Calculated properties

Compound, Space group, Case, Theory, Remark, Result
As2 Ge1 K1 Rb1, "Ima2, no. 46", -, SCAN+rVV10, -, hole mass (harmonic mean over directions) 1.016 m_e
C3 Si2, "I4₁/amd, no. 141", -, optB88-vdW, -, computed band gap 0.0 eV
Co1 Rh1 Ta1, "P6₃/mmc, no. 194", (0001) plane strained biaxially by +1.5%, PBEsol+SOC, -, density of states within about 0.2 eV of the Fermi level 0.959 states/eV per atom
B1 Ga1 Ti1, "P-6m2, no. 187", -, OFR2, -, density of states within about 0.2 eV of the Fermi level 0.159 states/eV per atom; mean Fermi velocity 3.060 10⁵ m/s
Ga2 Mg6 N1, "Fm-3m, no. 225", -, optPBE-vdW, -, density of states within about 0.4 eV of the Fermi level 0.396 states/eV per atom; highest zone-centre vibration of the computed cell 465.5 cm⁻¹
B2 Re1, "P6₃/mmc, no. 194", -, r²SCAN, -, lowest optical phonon at the zone centre (negative if imaginary) 41.62 cm⁻¹
Cu1 La1 Mg1 P2, "P3m1, no. 156", (11-20) plane strained biaxially by -2.4%, PBEsol, -, "energy relative to the unstrained cell 12.26 meV/atom; mean in-plane stress, positive in tension -4.223 GPa"
Cl4 Si1, "I-42m, no. 121", -, rVV10, without LO-TO splitting, highest zone-center phonon 554 cm-1
Hf1 O1 Se1, "P4/nmm, no. 129", lattice fixed to that of HfOS, HSE06, -, computed band gap 1.2 eV
AlAsO4, Cmcm, -, GW (G₀W₀@HSE06), -, computed band gap 6.6 eV
Al2 Ba1 O4, "C2, no. 5", "uniaxial strain ∥ [001]: -3.6%, transverse dimensions constant", PBEsol, -, "uniaxial stress, positive in tension -5.323 GPa"
Ga3 Ge1 Ir4, "P4/mmm, no. 123", -, LDA, -, formation energy -0.3 eV/atom